Computed values

With PBE, we obtain for monoclinic ordered Hf0.5Ti0.5O2 in C2/m, no. 12 (+2.4% biaxial strain in the (001) plane, other dimensions held) a calculated smallest direct gap of 2.871 eV.
Calculations on trigonal Ti2Si3C5 in P3m1, no. 156 (+2.4% uniaxial strain along [1-100], other dimensions held) with PBEsol yield a calculated smallest direct gap of 1.127 eV.
With GW (G0W0 from PBEsol), we obtain for trigonal Cu2InAlO4 (copper indium aluminum oxide) in P-3m1, no. 164 a calculated smallest direct gap of 2.352 eV.
Calculations on orthorhombic GeHf3O8 in Pmmm, no. 47 with PW91 yield a calculated smallest direct gap of 1.164 eV.
With revPBE, we obtain for a sheet of PbSe (+1% uniaxial strain in its plane, at right angles to a shortest lattice vector, other dimensions held) a calculated smallest direct gap of 1.289 eV.
With HSEsol, we obtain for Zn2STe in R3m a calculated smallest direct gap of 1.173 eV.
With HSE06@PBE, we obtain for cubic PbCs2GeI6 in Fm-3m, no. 225 (+3% biaxial strain in the (001) plane) a calculated smallest direct gap of 1.277 eV.
Measurements on unstrained GaN (zinc-blende, F-43m) find a band gap of 3.27 eV (approximate value). Calculations on zinc-blende GaN in F-43m (+2.4% biaxial strain in the (110) plane) with GW (G0W0 from PBE) yield a calculated smallest direct gap of 2.395 eV.
With LAK, we obtain for monoclinic Ga2In4P3Sb3 in Cm, no. 8 (remark: doubtful: the gap is so narrow that the bands may be crossed or inverted) a calculated smallest direct gap of 0.142 eV.
Calculations on tetragonal GeSc2Se2Te2 in I-4m2, no. 119 (-0.75% biaxial strain in the (001) plane) with optB88-vdW (remark: doubtful: the gap is so narrow that the bands may be crossed or inverted) yield a calculated smallest direct gap of 0.228 eV.
With PBE+D3, we obtain for trigonal GaIn3Te2Se2 in P3m1, no. 156 (-3.6% biaxial strain in the (0001) plane) (remark: doubtful: the gap is so narrow that the bands may be crossed or inverted) a calculated smallest direct gap of 0.136 eV.
Calculations on tetragonal Ba2TiO4 (barium titanium oxide) in I4/mmm, no. 139 with PBEsol yield a calculated smallest direct gap of 1.962 eV.